First-principles data

compound; space group; theory; remark; result
Ta4CN3; #187; r2SCAN; -; first-step mass gain due to Al uptake 1.4 %
hexagonal Hf5Ge3 (10-10) on cubic ZnSe (110); -; r2SCAN+rVV10 with HSE06 band edges; this method failed a lab check: a barrier's change between two metals on one substrate; "barrier height Φ_Bn 0.393 eV; barrier height Φ_Bp 1.95 eV"
Cu host with Pb solute; -; r2SCAN; -; "d(SFE)/dc -6.24 mJ/m² per at.%; γ_SFE (pure host metal) 51.1 mJ/m²; solute misfit volume 14.3 Å³"
τ-Co23B6; -; r2SCAN; -; "shear modulus μ 82 GPa; Young's modulus E 221 GPa"